luzonite AlAs4Ga3, Ge incorporated on the Ga sublattice, alloy with ordered site occupancies by DD-RSH-CAM (remark: a less sure level; a charge may not be stable; this method missed its lab check) → trap level Et − Ev (1+/0) 1.71 eV, trap depth Ec − Et (1+/0) 0.18 eV, trap level Et − Ev (0/1−) 1.84 eV, trap depth Ec − Et (0/1−) 0.05 eV
clean TiN(100), reaction W(NtBu)2(NMe2)2 → W(NtBu)2(NMe2)* + NMe2* (dissociative adsorption), 1.16 nm² simulation cell by r2SCAN+rVV10 (remark: crowded by its periodic images) → transition-state interatomic distance of the W–N bond broken in the reaction 3.35 Å, lower limit of the transition-state imaginary frequency 182 cm^-1
C on Hf's site near the interface of amorphous HfO2 on amorphous InGaZn4O7, 1.2 Å into the amorphous HfO2 from interface 1, at a site bonded to 5 O by HSE06 hybrid DFT (remark: one site in one model) → total spin magnetic moment (q = +1) 1 Bohr magnetons, d(C–O), shortest bond of the C atom, q = +1 1.251 Å, IAO charge of the C atom, charge state +1 0.75 e, largest local magnetic moment by Hirshfeld analysis, on O, charge state +1 0.72 Bohr magnetons
hydroxylated hexagonal La2O3(0001), with 10.0 OH per nm², reaction OH* + N2H4 → NHNH2* + H2O (surface group's replacement), 1.20 nm² cell by r2SCAN+rVV10 (remark: not checked against measurements; the barrier may be largely the molecule's release from another site; the saddle may be that of another motion) → Ea from the adsorbed state 1.14 eV, transition state energy with respect to the isolated reactants 0.27 eV, backward barrier from the adsorbed products 0.09 eV, ΔE‡_overall, largest rise from any state to a subsequent one, desorption step included 1.64 eV
germanium vacancy (V_Ge) near the interface of SiO2 with (110)-oriented Si0.75Ge0.25 biaxially strained to match silicon, 2.9 Å from interface 1 on the Si0.75Ge0.25 side, at a site with 1 Ge and 3 Si nearest neighbours by HSE06 hybrid DFT (remark: one site in one model; this method missed its lab check) → 29Si isotropic hyperfine interaction at the main spin-bearing atom, charge state -1 -305.6 MHz
a-InGaZnO (In:Ga:Zn = 2:1:1), O atom (bonded to 2 In and 1 Ga at 1.83 to 2.11 Å), sample 8, generated by quenching, no defect introduced by HSE06 on r2SCAN geometries (remark: such values missed their lab check; a learned potential made the glass) → NQCC C_Q for ¹⁷O 5.07 MHz
4H-silicon carbide, Sc incorporated on the Si sublattice next to Ga incorporated on the Si sublattice, 4H, charge state -1, S = 1/2, hexagonal and quasi-cubic Si sites, approximately Cs symmetry by r2SCAN on HSE06 geometries → total net spin on carbon atoms 0.87 electrons, total net spin on gallium atoms 0.00 electrons, total net spin on scandium atoms 0.10 electrons, total net spin on silicon atoms 0.02 electrons
beta-silicon nitride, P incorporated on the Si sublattice next to Hf incorporated on the Si sublattice, charge 0, spin 1/2, about C1 symmetry, nucleus: Hf with 5 N at 1.99 to 2.71 Å, part of the defect and with the most spin by PBEsol on HSE06 geometries (remark: this charge is never the stable one) → atomic spin population (Voronoi partitioning) 0.338 electrons
the reaction cyclo[C(CCH2)CHCHCHCH]* → cyclo[C(CCH2)CCHCHCH]* + H* on Co/Si-terminated CoSi2(110) by RPBE//rev-vdW-DF2 → activation energy (Ea) relative to the adsorbed reactant state 0.48 eV, apparent activation barrier, referenced to the gas-phase reactant -0.75 eV
a-Ga-Zn-O (cation ratio Ga:Zn = 1:2), O atom (bonded to 1 Ga and 3 Zn; 2.84 Å from the defect) at an O vacancy holding one H (charge +1; as H on metal; the missing O was bonded to 1 Ga and 2 Zn; nearest metals Ga at 1.8 Å, Zn at 1.9 Å, Zn at 2.4 Å, Zn at 3.3 Å and Zn at 3.4 Å) by LAK on r2SCAN geometries (remark: such values missed their lab check; a learned potential made the glass) → NQCC C_Q for ¹⁷O -2.34 MHz
cubic AlGa3P4 in P-43m, Ta incorporated on the Ga sublattice, alloy with ordered site occupancies by r2SCAN meta-GGA (remark: the spin is unsure) → number of unpaired electrons in the +2 charge state 0.0, number of unpaired electrons in the +1 charge state 1, number of unpaired electrons in the 0 charge state 2, on-site magnetic moment of Ta in the +1 charge state, integrated over the PAW sphere 0.59 Bohr magnetons, on-site magnetic moment of Ta in the 0 charge state, integrated over the PAW sphere 1.12 Bohr magnetons
stibnite antimony sulfide, interstitial Au by r2SCAN+rVV10 → Bader charge of the Au atom in charge state +3 0.27 e, Bader charge of the Au atom in charge state +1 0.11 e, Bader charge of the Au atom in charge state -1 -0.23 e
low-cristobalite SiO2(101) with 4.9 single silanol groups per square nanometre, reaction O-V(NMe2)3* → O-VH(NMe2)2* + MeN=CH2 (β-hydride elimination; following O-H* + V(NMe2)4 → O-V(NMe2)3* + HNMe2; the grafted V is bonded to one O of the surface), 1.63 nm² simulation cell by r2SCAN+rVV10 (remark: the reference surface isn't in its lowest form) → Bader charge of the reacting V atom at the transition state 1.90 e, Bader charge of the reacting N atom at the transition state -1.30 e, Bader charge of the reacting C atom at the transition state 0.75 e, Bader charge of the reacting H atom at the transition state -0.40 e
cubic scandia, As_{i} migration, path: the lowest for long-range travel, charge -1 by r2SCAN meta-GGA (remark: a rival form or path lies close; not checked against measurements) → Em(ΔV/V0 = -1.5%, hydrostatic strain) 1.257 eV, Em(ΔV/V0 = +1.5%, hydrostatic strain) 1.122 eV, activation energy for migration in the most favorable orientation, (001) biaxial strain of -2% 1.265 eV, activation energy for migration in the most favorable orientation, (001) biaxial strain of +2% 0.921 eV, minimum hopping barrier among orientations at ε = -1% under uniaxial stress σ ∥ [110] 1.202 eV, minimum hopping barrier among orientations at ε = +1% under uniaxial stress σ ∥ [110] 1.164 eV
ZnTe (F-43m) at a substitutional P doping level of 2.8×10²⁰ cm⁻³ (Te-site dopant fraction x = 1.56%), charge-neutral periodic doping, cell fixed to the undoped r2SCAN+rVV10 lattice, dopant site symmetry -43m by r2SCAN meta-GGA (remark: not checked against measurements) → mean P nearest-neighbour bond length 2.317 Å, P off-centering distance 0.00 Å, mean undoped-host bond length at the substitution site 2.633 Å
SiO2/Si(001) interface at a compressive biaxial strain of 1.5%, Si atom (bonded to 1 H at 1.47 Å, 1 O at 1.65 Å and 2 Si at 2.28 to 2.31 Å; bonded to the added O; 1.2 Å into the Si from the interface) at interstitial O (charge 0; 0.1 Å into the Si from the interface) in a stack by PBEsol ΔSCF on HSE06 geometries (remark: atoms' shifts narrowly missed their lab check; one small model of the interface; the frozen core made Si's shifts 12% too large in test molecules) → Si 2p binding energy minus its mean over interior atoms of the silicon without the defect 0.72 eV, initial-state part of ΔEB(Si 2p) w.r.t. the mean EB of interior sites in the Si with the defect absent 0.20 eV, final-state contribution to the Si 2p core-level shift relative to the mean line inside defect-free Si 0.52 eV